First-principles data

Q: What does r2SCAN+rVV10 give for La (111) (Fm$\bar{3}$m) grown on ZnS (10$\bar{1}$0) (P6$_3$mc) [4H polytype]?
A: The closest atomic contact across the interface is 2.93 Å and the potential step due to the interface dipole is -0.72 eV.

Q: What does r2SCAN+rVV10 give for ScRh$_3$ (110) (Pm$\bar{3}$m) grown on BeTe (110) (F$\bar{4}$3m)?
A: The closest atomic contact across the interface is 2.10 Å and the potential step due to the interface dipole is 0.20 eV.

Q: What does r2SCAN+rVV10 give for MnIr (110) (P4/mmm) grown on CuBr (110) (F$\bar{4}$3m)?
A: The closest atomic contact across the interface is 2.52 Å and the potential step due to the interface dipole is -0.23 eV.

Q: What does r2SCAN+rVV10 give for CaAg (001) (Cmcm) grown on CuInSe$_2$ (110) (I$\bar{4}$2d)?
A: The closest atomic contact across the interface is 2.62 Å and the potential step due to the interface dipole is -1.53 eV.

Task: estimate the r2SCAN+rVV10 result for NdMg$_2$ (100) (Fd$\bar{3}$m) grown on CdGeAs$_2$ (101) (I$\bar{4}$2d).
Answer: closest atomic contact across the interface 2.62 Å and potential step due to the interface dipole -1.59 eV

Task: estimate the r2SCAN+rVV10 result for ZrGe$_2$ (010) (Cmcm) grown on Ti$_2$AlN (0001) (P6$_3$/mmc).
Answer: closest atomic contact across the interface 2.62 Å

Q: What does r2SCAN+rVV10 give for HoRh (110) (Pm$\bar{3}$m) grown on PbTiO$_3$ (100) (P4mm)?
A: The closest atomic contact across the interface is 2.18 Å and the potential step due to the interface dipole is 0.17 eV.

Q: What does r2SCAN+rVV10 give for Hf$_2$N$_2$S (01$\bar{1}$1) (P$\bar{3}$m1) grown on SiO$_2$ (001) (I$\bar{4}$2d)?
A: The closest atomic contact across the interface is 1.69 Å and the potential step due to the interface dipole is -2.31 eV.

Task: estimate the r2SCAN+rVV10 result for Mo$_3$Ga (110) (Pm$\bar{3}$n) grown on BAs (110) (F$\bar{4}$3m).
Answer: closest atomic contact across the interface 2.21 Å and potential step due to the interface dipole -0.84 eV

Q: What does r2SCAN+rVV10 give for PbClF (001) (P4/nmm) grown on C (100) (Fd$\bar{3}$m)?
A: The closest atomic contact across the interface is 2.96 Å.

Q: What does r2SCAN+rVV10 give for La (100) (Fm$\bar{3}$m) grown on Sr$_3$Ti$_2$O$_7$ (001) (I4/mmm)?
A: The closest atomic contact across the interface is 2.29 Å and the potential step due to the interface dipole is 1.34 eV.

Q: What does r2SCAN+rVV10 give for C2/m Hf2Te(001) on P63/mmc TlInS2(10-10)?
A: The closest atomic contact across the interface is 2.49 Å and the potential step due to the interface dipole is -0.18 eV.